{"compound": "Cu6GdO8I", "space_group": "Fm-3m", "method": "r²SCAN+U", "remark": "the magnetic order is undecided", "net magnetization [μB/atom]": 0.19}
{"compound": "Mg2SbN3", "space_group": "C2/m", "system": "(131) facet", "method": "r²SCAN", "surface formation energy [J m-2]": 1.18}
{"compound": "corundum-type In2O3", "space_group": "R-3c", "experiment": "In2O3 (phase not stated): Young's modulus = 160.03 GPa (film, 298 K, crystallised by plasma bombardment at -800 V bias, on glass, 30 nm indentation depth, nanoindentation)", "method": "r²SCAN", "modulus of rigidity (G) [GPa]": 68, "elastic modulus [GPa]": 182}
{"compound": "ReWTi", "space_group": "Cmcm", "method": "r²SCAN", "net magnetization [μB/atom]": 0.00}
{"compound": "FeNi6", "space_group": "R-3", "method": "r²SCAN", "net magnetization [μB/atom]": 1.03}
{"compound": "B2 PdSc", "method": "a learned potential, Reuss's bound at 300 K, on a structure that the potential relaxed and DFT didn't", "bulk modulus in the Reuss approximation at room temperature computed with a machine-learned force field [GPa]": 119.5}
{"compound": "SrTeO4", "space_group": "Pbcn", "method": "HSE", "calculated energy gap [eV]": 4.44}
{"compound": "In5Pt2K", "space_group": "Immm", "method": "r²SCAN", "volumetric mass density [g/cm^3]": 8.53, "ΔE vs. competing phases [meV per atom]": 53, "cohesive energy [eV atom⁻¹]": 3.49, "Fermi-level density of states [per eV per atom]": 0.37}
{"compound": "BaFe4Sb12", "space_group": "Im-3", "method": "r²SCAN", "largest atomic magnetic moment [Bohr magnetons]": 1.48, "magnetic polarization J [T]": 0.00, "abs(P(EF)) [%]": 0.00, "ferromagnetic stabilization energy relative to the lowest competing magnetic order [meV per magnetic atom]": -44}
{"compound": "SbSeBr", "space_group": "Pnma", "experiment": "band gap = 1.84 eV (SbSI type)", "method": "HSE", "calculated energy gap [eV]": 1.86}
{"compound": "beta-MoSi2", "experiment": "density = 6.32 g/cm³ (β, CrSi2 type)", "method": "r²SCAN", "volumetric mass density [g/cm^3]": 6.33, "ΔE vs. competing phases [meV per atom]": 30, "cohesive energy [eV atom⁻¹]": 5.43}
{"compound": "pyroxene NaGe2VO6", "method": "Boltzmann equation in r²SCAN", "remark": "without scattering by spins", "anisotropy factor κ_lat(max)/κ_lat(min) at room temperature from the BTE with the r2SCAN meta-GGA": 1.50, "minimum over directions of the lattice thermal conductivity κl at room temperature from r2SCAN Boltzmann transport [W/m·K]": 4.02, "average lattice thermal conductivity at room temperature (r2SCAN) [W/m·K]": 4.81}
{"compound": "Mo3W", "space_group": "Fm-3m", "system": "(210) facet", "method": "r²SCAN", "surface formation energy [J m-2]": 3.51}
{"compound": "La3SbN2", "space_group": "P2_1/m", "method": "HSE", "calculated energy gap [eV]": 1.39}
{"compound": "YRb3F6", "space_group": "I4/mmm", "method": "r²SCAN0", "calculated smallest direct band-gap energy Eg,dir [eV]": 8.22, "volumetric mass density [g/cm^3]": 3.26, "ΔE vs. competing phases [meV per atom]": 112}
{"compound": "chalcopyrite AlAgSe2", "system": "(211) facet", "method": "r²SCAN+rVV10", "surface formation energy [J m-2]": 0.65}
{"compound": "Te2SeO7", "space_group": "Pmn2_1", "method": "Boltzmann equation in r²SCAN+rVV10", "fraction of the phonon thermal conductivity carried by interband tunneling at room temperature (r2SCAN BTE) [%]": 15.00, "maximum-to-minimum directional phonon thermal conductivity ratio at room temperature from vdW-corrected r²SCAN": 1.74, "r2SCAN+vdW average phonon linewidth-to-frequency ratio at room temperature [%]": 2.8, "lattice thermal conductivity (κxx + κyy + κzz)/3 at room temperature (r2SCAN, BTE) [W/m·K]": 1.64}
{"compound": "Be2ZnTe3", "space_group": "Imm2", "method": "r²SCAN", "optical dielectric constant calculated with r2SCAN": 7.22}
{"compound": "Ti2CdO5", "space_group": "Cmcm", "method": "r²SCAN", "formation energy per atom [eV atom⁻¹]": -2.79}
{"compound": "MgPd3Sn", "space_group": "Cmcm", "system": "(001) surface", "method": "r²SCAN", "surface formation energy [J m-2]": 1.09}
{"compound": "AlZnAsS", "space_group": "R3m", "method": "HSEsol", "calculated smallest direct band-gap energy Eg,dir [eV]": 2.17, "volumetric mass density [g/cm^3]": 3.95, "ΔE vs. competing phases [meV per atom]": 5}
{"compound": "Cd2GeTe4", "space_group": "I-4", "method": "HSE06+D3", "calculated smallest direct band-gap energy Eg,dir [eV]": 1.34, "calculated electronic band gap Eg with SOC included [eV]": 1.05, "volumetric mass density [g/cm^3]": 6.15, "ΔE vs. competing phases [meV per atom]": 7}
{"compound": "Al2Ga2La", "space_group": "I4/mmm", "method": "r²SCAN, with independent particles", "extinction coefficient κ of the film at a wavelength of 193 nm": 2.37, "film RI at 193 nm": 0.65}
{"compound": "Cu2BaAs2", "space_group": "I4/mmm", "method": "r²SCAN+rVV10", "modulus of rigidity (G) [GPa]": 31, "elastic modulus [GPa]": 81}